{"formula": "Ni₃Co", "sg": "No. 47", "xc": "r²SCAN", "bulk modulus K [GPa]": 222}
{"formula": "Zn₃Pt₂Hf", "sg": "No. 191", "xc": "r²SCAN", "bulk modulus K [GPa]": 172}